First-principles data

[PBEsol on HSE06 geometries] monoclinic HfO2, complex of an O vacancy defect and a Ca substitutional on Hf, charge +1, spin 1/2, on the O site with 3 Hf at a mean 2.08 Å, about C1 symmetry, nucleus: Hf with 7 O at 2.02 to 2.24 Å, 2.12 Å from the atom with the most spin (remark: this charge is never the stable one): integrated spin magnetization in the atom's Voronoi volume = -0.010 electrons